First-principles data

At the MS-PBEl level, hexagonal Hg2NBr shows a calculated widest gap in the density of states around E_F of 0.847 eV and a calculated E_LUMO − E_HOMO of 0.847 eV.
At the vdW-DF-C09 level, a (10-10) film of MgRh2 (≈13 Å thick, Mg → Cd substitution at the outermost Mg sites) shows a workfunction of 4.37 eV.
According to PBEsol, the (110) surface of Au2AgAl [P4/mmm] (6.6 Å film) (remark: doubtful) has a DOS within ~0.2 eV of E_F of 0.272 states/eV per atom.
At the AM05 level, a neutral Y interstitial in Mg3Y3PdAuCu [P3] (27-atom cell) (remark: doubtful: a label or description may not fit the structure that was computed) shows a DOS within ~0.4 eV of E_F of 0.700 states/eV per atom.
According to PBEsol, a neutral missing Mo atom in Mo2C [Pnnm] (supercell size: 24 atoms) (remark: doubtful: the average over energy may be far from the value at the Fermi level itself, and can even change the other way) has a DOS within ~0.4 eV of E_F of 0.572 states/eV per atom.
According to MS2, a neutral missing Pt atom (next to 2 Ag, 8 Pt and 2 Zr) in ZrPt6Ag [P4/mmm] (32-atom simulation cell, with respect to the elemental phases) (remark: doubtful: it includes the strain energy of another functional's geometry) has a formation enthalpy of 1.98 eV.
According to HSE06, a (11-20) film of Y2PtTe (about 12 Å thick (on the ordered crystal's own axes), with Ni for the outermost Pt) has a calculated energy band gap of 0.00 eV.
According to r2SCAN, Ge4Sb2Te5Se [Pm] (remark: doubtful: it includes the strain energy of another functional's geometry) has a ΔE_mix vs. P21/m Ge2SbSe3 and P21/m Ge2SbTe3 of 0.605 meV/atom.
According to HSE06, Co2Pt [Pnma] (remark: doubtful: the cells may be in different spin or electronic states, so their differences needn't come from the stated change) has a magnetic moment of 1.51 Bohr magnetons per atom.
According to PBEsol, the (010) surface of TiV6Mo5 [Cmmm] (12.9 Å film) has a calculated energy band gap of 0.00 eV.
At the r²SCAN+D3(BJ) level, ordered TaPtSe2.5Te1.5 [P3m1] shows a lattice parameter along the a axis of 3.694 Å and a unit-cell edge length c of 24.37 Å.
According to r2SCAN, the (10-10) surface of Sc2Pt3Sn [P-3m1] (8.0 Å film) has a workfunction of 4.02 eV.
At the HSE06 level, NaCl-type HfB shows a calculated energy band gap of 0.00 eV. Experimentally, it has a band gap of 0 eV (cubic, a metal, no gap).
According to rev-vdW-DF2, HfSe3 [P2_1/m] has a V/N of 23.8 Å^3/atom.
According to PBEsol, a neutral Pt-on-Zn antisite in PtZn2Al [P63/mmc] (32-atom cell) has a DOS within ~0.4 eV of E_F of 0.252 states/eV per atom.
At the MACE-MPA-0+D3(BJ) (machine-learned potential) level, a sheet of AlIn2Se3 [P1] (1-layer slab) shows an enthalpy of formation of -0.51 eV/atom.